We ran r²SCAN on Ta2NbRh (Fm-3m) and found that its net magnetic moment μ is 0.0 μB/atom.